rev-vdW-DF2 run on HfNi6Sn (space group #123) (remark: doubtful: the average over energy may be far from the value at the Fermi level itself, and can even change the other way) finished: density of states within about 0.4 eV of the Fermi level = 0.572 states/eV per atom
HSE06 run on W2Mo3AlN6 (space group #156), neutral tungsten-on-aluminum antisite defect, 48-atom cell finished: density of states within about 0.4 eV of the Fermi level = 0.420 states/eV per atom